## Ba2AlNbO6 (space group Fm-3m)
r²SCAN+rVV10 results
remark: doubtful
hole eff. mass (directional harmonic avg.): 1.226 m_0

## cubic pyrochlore scandium pyrogermanate, biaxially strained by +1.6% in the (111) plane
rigid-ion Morse (force field) results
volume per atom: 10.6 Å3/atom